Calculated properties

Formula	System	Theory	Cu-Cu bond length (min) [angstrom]	Longest Cu–Cu bond length [angstrom]	Cu–Al bond length to the adsorbate [angstrom]
adsorbate-free Cu (111) facet	surface Cu atom (bonded to 9 Cu, and to Al of the adsorbate; level with the adsorbate-free surface's top heavy atom; one of 2 alike) beside intact adsorbed AlHMe2, θ = 1.14 nm⁻²	r2SCAN+rVV10	2.49	2.55	2.66